According to HSE06 on r2SCAN geometries, a Ga atom (bonded to 5 O at 1.83 to 2.29 Å) in amorphous In-Ga-O with In:Ga = 2:1 (non-defective cell, melt-quench realization 5) (remark: such values missed their lab check; a learned potential made the glass) has a quadrupole coupling C_Q of ⁷¹Ga of 15.5 MHz. According to HSE06 on r2SCAN+rVV10 geometries, HfO2 (Pca2₁) doped with Sn at 6.25% of the cation sublattice ((111) film, biaxial strain ε = 0%, one Hf30Sn2O64 quasirandom cell, lowest-lying unconstrained +P to −P path found, 32 f.u.) has a calculated band gap (at the transition state) of 5.55 eV. At the RPBE//rev-vdW-DF2 level, CHOH adsorbed on Ru(0001) already carrying 11.8 F adatoms per square nanometre (surface cell area 1.02 nm²) (remark: the same calculation in rev-vdW-DF2 missed its lab check on clean surfaces) shows a formation energy (against CH4(g), H2O(g) and H2(g)) of 2.35 eV. According to ωB97M-V/SMD//B3LYP-D4 with 12 explicit outer waters, [Ni(NH2OH)(OH)(H2O)4]⁺ in aqueous solution (octahedral, triplet, ligand bound by 1 amine N, protonated at O on N; ligand, in any protonation state: hydroxylamine) has a total intrinsic atomic orbital charge on the outer waters of 0.16 e.